DFT results

HSEsol gives ErTiSi in #129 a theoretical energy band gap of 0.00 eV.
PBEsol gives Fe$_{3}$Al$_{2}$(100) surface in #43 (d$_{slab}$ = 8.6 Å) (remark: doubtful: the cells may differ in a second way, such as a distortion that only some of them made, so their differences needn't come from the stated change) a density of states N(E) averaged over approximately E$_{F}$ ± 0.2 eV of 0.917 states/eV per atom, a spin polarization near E$_{F}$ of -30.30 % and a maximum atom-resolved spin moment of 2.194 Bohr magnetons.
r²SCAN-L predicts that a (100)-oriented slab of Pd$_{2}$ZnIn$_{2}$ (~10 Å thick, indexed on the ordered crystal's axes, outermost In replaced by Tl) has a work function of 4.21 eV.
optB88-vdW gives the W$_{\mathrm{Nb}}$ defect in Zr$_{3}$NbCu$_{2}$ in #123 (substituted fraction x = 1/4) a density of states N(E) averaged over approximately E$_{F}$ ± 0.4 eV of 1.130 states/eV per atom.
optB88-vdW predicts that RhPoBr in #12 has a harmonic mean of the directional hole effective masses of 0.763 mₑ, a G$_{H}$ of 16.44 GPa, a VRH Young's modulus of 42.32 GPa and a Poisson's ratio (Hill) of 0.287.
r²SCAN+SOC gives the V$_{\mathrm{Te}}^{0}$ defect in Cu$_{3}$SiTe$_{4}$ in #121 (relative to the pure elements, supercell of 32 atoms) (remark: doubtful: it includes the strain energy of another functional's geometry) a ΔE$_{f}$ of 2.37 eV.
r2SCAN gives CdZn$_{5}$O$_{6}$ in #157 a lattice constant a of 5.726 Å and a c-axis length of 5.304 Å.
PBEsol+DMFT gives Ni$_{2}$Se$_{3}$ in #167 a largest persistent d-electron local moment in the paramagnet of 0.116 Bohr magnetons, a largest instantaneous d-shell magnetic moment of 1.076 Bohr magnetons and a quasiparticle mass enhancement of 1.246.